| Formula | Symmetry | Theory | Result |
|---|---|---|---|
| NaTlN | C2/m, monoclinic | r2SCAN | ⟨V$_{Bader}$⟩(Na) 9.9 Å³; ⟨V$_{Bader}$⟩(Tl) 35.1 Å³; ⟨V$_{Bader}$⟩(N) 17.9 Å³ |
| BaYON | Pca2$_{1}$, orthorhombic | r2SCAN | ⟨V$_{Bader}$⟩(Ba) 27.3 Å³; ⟨V$_{Bader}$⟩(Y) 15.4 Å³; ⟨V$_{Bader}$⟩(O) 19.0 Å³; ⟨V$_{Bader}$⟩(N) 22.3 Å³ |
| α-MnCl$_{2}$·4H$_{2}$O | - | r2SCAN+U+rVV10 | ⟨V$_{Bader}$⟩(Mn) 10.5 Å³; ⟨V$_{Bader}$⟩(O) 16.6 Å³; ⟨V$_{Bader}$⟩(H) 2.0 Å³; ⟨V$_{Bader}$⟩(Cl) 30.3 Å³ |
| Nb$_{6}$PtSn | Pm$\bar{3}$, cubic | r2SCAN | ⟨V$_{Bader}$⟩(Nb) 16.3 Å³; ⟨V$_{Bader}$⟩(Pt) 23.4 Å³; ⟨V$_{Bader}$⟩(Sn) 21.9 Å³ |
| LiB$_{2}$N$_{2}$H$_{11}$ | P2$_{1}$/c, monoclinic | r2SCAN+rVV10 | ⟨V$_{Bader}$⟩(Li) 3.4 Å³; ⟨V$_{Bader}$⟩(B) 3.0 Å³; ⟨V$_{Bader}$⟩(N) 15.4 Å³; ⟨V$_{Bader}$⟩(H) 7.3 Å³ |
| Pt$_{8}$Zn$_{2}$Sb | C2/m, monoclinic | r2SCAN | ⟨V$_{Bader}$⟩(Pt) 17.0 Å³; ⟨V$_{Bader}$⟩(Zn) 10.0 Å³; ⟨V$_{Bader}$⟩(Sb) 15.0 Å³ |
| C$_{17}$H$_{16}$N$_{2}$O | P1, triclinic | r2SCAN+rVV10 | ⟨V$_{Bader}$⟩(C) 9.9 Å³; ⟨V$_{Bader}$⟩(H) 6.0 Å³; ⟨V$_{Bader}$⟩(O) 15.2 Å³; ⟨V$_{Bader}$⟩(N) 16.4 Å³ |
| ZrTiTe$_{3}$ | Cmc2$_{1}$, orthorhombic | r2SCAN+rVV10 | ⟨V$_{Bader}$⟩(Zr) 15.5 Å³; ⟨V$_{Bader}$⟩(Ti) 12.5 Å³; ⟨V$_{Bader}$⟩(Te) 37.7 Å³ |
| Sr$_{6}$Bi$_{3}$P | P2$_{1}$/c, monoclinic | r2SCAN+rVV10 | ⟨V$_{Bader}$⟩(Sr) 24.1 Å³; ⟨V$_{Bader}$⟩(Bi) 68.9 Å³; ⟨V$_{Bader}$⟩(P) 47.1 Å³ |
| Ti6VBi2 | P-62m | r2SCAN | ⟨V$_{Bader}$⟩(Ti) 13.9 Å³; ⟨V$_{Bader}$⟩(V) 22.6 Å³; ⟨V$_{Bader}$⟩(Bi) 31.9 Å³ |
| Cs3Ba2PaTe6 | C2/m | r2SCAN+rVV10 | ⟨V$_{Bader}$⟩(Cs) 42.1 Å³; ⟨V$_{Bader}$⟩(Ba) 30.0 Å³; ⟨V$_{Bader}$⟩(Pa) 22.6 Å³; ⟨V$_{Bader}$⟩(Te) 54.6 Å³ |
| C30H22Cl2CuN2O12 | P-1 | r2SCAN+rVV10 | ⟨V$_{Bader}$⟩(N) 12.2 Å³; ⟨V$_{Bader}$⟩(H) 5.7 Å³; ⟨V$_{Bader}$⟩(Cu) 9.7 Å³; ⟨V$_{Bader}$⟩(C) 10.4 Å³; ⟨V$_{Bader}$⟩(O) 16.0 Å³; ⟨V$_{Bader}$⟩(Cl) 5.4 Å³ |
| CaRuPd2Ga4 | R-3m | r2SCAN | ⟨V$_{Bader}$⟩(Ca) 15.0 Å³; ⟨V$_{Bader}$⟩(Ru) 16.6 Å³; ⟨V$_{Bader}$⟩(Pd) 20.5 Å³; ⟨V$_{Bader}$⟩(Ga) 16.5 Å³ |
| La$_{2}$IrS | R$\bar{3}$m, rhombohedral | r2SCAN+rVV10 | ⟨V$_{Bader}$⟩(La) 21.8 Å³; ⟨V$_{Bader}$⟩(Ir) 31.4 Å³; ⟨V$_{Bader}$⟩(S) 29.4 Å³ |
| Y$_{2}$Pd$_{5}$Ga | I4mm, tetragonal | r2SCAN | ⟨V$_{Bader}$⟩(Y) 13.8 Å³; ⟨V$_{Bader}$⟩(Pd) 19.7 Å³; ⟨V$_{Bader}$⟩(Ga) 16.9 Å³ |
| Ca$_{2}$CoIr | R3m, rhombohedral | r2SCAN+rVV10 | ⟨V$_{Bader}$⟩(Ca) 24.7 Å³; ⟨V$_{Bader}$⟩(Co) 20.2 Å³; ⟨V$_{Bader}$⟩(Ir) 36.2 Å³ |